When SnGe (No. 12) (2 GPa) is calculated with HSEsol, the atomic volume is 27.0 Å^3/atom.
We ran PET-OMat-S (machine-learned potential) on Be2Cd2S3Se (P3m1) and found that its modulus of rigidity (Hill average) is 25.27 GPa, its Young's modulus (Voigt–Reuss–Hill average) is 66.49 GPa, its single-crystal elastic constant C11 is 81.03 GPa, its single-crystal elastic constant C12 is 42.19 GPa, its single-crystal elastic constant C13 is 39.51 GPa and its single-crystal elastic constant C33 is 154.8 GPa.
When HfNb2S6 (No. 162) is calculated with HSE06+D3(BJ), the single-crystal elastic constant C33 is 73.11 GPa, the single-crystal elastic constant C44 is 25.58 GPa and the ν_VRH is 0.192.
When W4Nb3Mo (No. 8) ((001) in-plane biaxial strain of +1.5%) is calculated with DFT (r2SCAN), the min. optical phonon freq. at Γ (imag. as negative) is 141.2 cm-1.
We ran DFT (PBEsol) on PtPdTe3S (No. 156) and found that its DOS within ~0.2 eV of EF is 0.513 states/eV per atom.
When Pb3Hg2S3Te2 (No. 160) is calculated with MACE-MPA-0 (machine-learned potential), the formation energy from the elements is -0.27 eV per atom.
When Ti2TaW5 (No. 12) ((001) in-plane biaxial strain of +4.5%, no out-of-plane cell relaxation) is calculated with EAM (force field), the min. optical phonon freq. at Γ (imag. as negative) is 78.75 cm-1.
We ran hybrid DFT (HSE06) on Mg5Ti3 (No. 139) (remark: doubtful: it includes the strain energy of another functional's geometry) and found that its formation energy from the elements is 0.28 eV per atom.
When W2SiGe3 (No. 38) is calculated with WC, the DOS within ~0.2 eV of EF is 0.231 states/eV per atom.
We ran DFT (r2SCAN) on YCd2SbO6 (No. 146) (constrained to the YCd2AsO6 lattice) and found that its min. optical phonon freq. at Γ (imag. as negative) is 92.18 cm-1, its one-third of the trace of the high-frequency dielectric tensor is 4.085, its direction-averaged n(0) is 2.021 and its birefringence (ne − no) is -0.059.
When RbNaTl2Si2 (No. 99) is calculated with SCAN (remark: doubtful), the DOS within ~0.2 eV of EF is 0.234 states/eV per atom.
We ran WC on gamma′-tetracobalt nitride (ε_[111] = -2%, uniaxial) and found that its net magnetic moment μ is 1.23 μB per atom.
We ran rMS-RPBEl on Sc4Au3In (No. 166) and found that its atomic volume is 20.3 Å^3/atom.
We ran HSEsol on NiAlGe (No. 216) (ε_[110] = +0.8%, uniaxial) and found that its min. optical phonon freq. at Γ (imag. as negative) is 214.7 cm-1.
When NbMn4Cd (No. 216) is calculated with MACE-MPA-0 (machine-learned potential), the min. optical phonon freq. at Γ (imag. as negative) is 63.49 cm-1.
We ran DFT (r2SCAN) on Ir2Si (No. 139) (constrained to the Pt2Si lattice) and found that its DOS within ~0.2 eV of EF is 0.796 states/eV per atom and its mean carrier speed at the Fermi energy is 6.650 10⁵ m/s.
When Pd3Au (No. 65) is calculated with optB88-vdW (remark: doubtful), the mean carrier speed at the Fermi energy is 2.636 10⁵ m/s.
We ran DFT (PBEsol) on SrRu2SiGe (No. 107) (remark: doubtful: it relaxed to a cell whose proportions differ from the given one's by over 8%) and found that its atomic volume is 18.2 Å^3/atom.
We ran HISS+SOC on MgTa3B8 (P6/mmm) and found that its DOS within ~0.4 eV of EF is 0.199 states/eV per atom.
When TiPdZnIn (No. 216) is calculated with AM05, the atomic volume is 16.1 Å^3/atom.
We ran PET-OMat-S (machine-learned potential) on ZrTi2VGe2 (No. 99) and found that its single-crystal elastic constant C44 is 62.79 GPa and its ν_VRH is 0.328.
We ran DFT (r2SCAN) on Cd4MgS5 (No. 119) and found that its static εr is 8.4.
We ran DFT (r2SCAN) on AlGaTe3 (Cc) (-1% biaxial strain in the (100) plane) and found that its E_strain is 1.292 meV per atom and its mean in-plane stress σ∥ (positive = tensile) is -0.656 GPa.
We ran r2SCAN+D3(BJ) on barium aluminum tantalate (Ba2AlTaO6) (No. 225) and found that its theoretical lowest direct bandgap is 4.151 eV.